HSE06 ΔSCF run on SiO2 on Si(001) (model 2), Si atom (bonded to 1 O at 1.65 Å and 3 Si at 2.32 to 2.39 Å; 1.7 Å from the defect's centre; 1.2 Å into the Si from the interface) at an O vacancy with added H (charge 0; spin moment 1 μB; 1.1 Å into the Si from the interface) in a stack (remark: atoms' shifts narrowly missed their lab check; one small model of the interface; the mean of any spin-split line; the passivant doesn't stay bonded at the defect; the frozen core made Si's shifts 12% too large in test molecules) finished: Si 2p chemical shift relative to the same atom in the absence of the defect = -0.82 eV
PBEsol ΔSCF on r²SCAN geometries run on Si, Ag interstitial defect, charge +1, atom: Si with 4 Si at 2.33 to 2.44 Å and 1 Ag at 2.50 Å, 2.5 Å from the defect (remark: such values missed their lab check; one k-point can split like atoms by about 0.3 eV; the frozen core may make Si's shifts 10 to 20% too large) finished: Si 2p core-level binding energy shift from the defect-free crystal = 0.51 eV
r²SCAN ΔSCF on HSE06 geometries run on SiO2/4H-SiC(11-20) stack, Si atom (bonded to 4 C at 1.83 to 1.89 Å; 2.7 Å from the defect's centre; 5.0 Å into the 4H-SiC from the interface) at interstitial C (charge +2; 7.3 Å into the 4H-SiC from the interface) in a stack (remark: atoms' shifts narrowly missed their lab check; one small model of the interface; the frozen core made Si's shifts 12% too large in test molecules) finished: ΔBE(Si 2p) vs. the interior average of defect-free 4H-SiC = 1.22 eV